Computed values

rVV10 predicts that an In atom occupying a Ta lattice site (In(Ta)) (next to 6 S) in WTaS₃Se in P1 (1 out of 4) has a density of states N(E) averaged over approximately E_F ± 0.4 eV of 0.482 states/eV per atom.

r²SCAN predicts that a neutral Ga antisite on the Ti site (Ga(Ti)) (next to 3 As, 3 Ga and 2 Ti) in Ga₃Ti₁₀As₃ in P6̄2m (cell size N_atoms = 48) has a density of states N(E) averaged over approximately E_F ± 0.4 eV of 0.701 states/eV per atom.

HSE06 predicts that N substituting for O (site 1 of 4) in HfNb3O8 in R-3m (12.5% N) has a density of states N(E) averaged over approximately E_F ± 0.4 eV of 0.589 states/eV per atom.

r²SCAN predicts that a Pt atom occupying a Rh lattice site (Pt(Rh)) in Rh₂IrHf in P4/mmm (1 out of 16) has a density of states N(E) averaged over approximately E_F ± 0.4 eV of 0.758 states/eV per atom.